MoVSe4 [Pmma] / HSE06 hybrid DFT / largest spin moment on one atom 1.215 μB / density of states within about 0.4 eV of the Fermi level 0.175 states/eV per atom / spin polarisation near the Fermi level -30.43 %
Mn2GeI6 [P-31m], sheet, 1 layer / rVV10 (remark: not the ground state) / largest spin moment on one atom 4.520 μB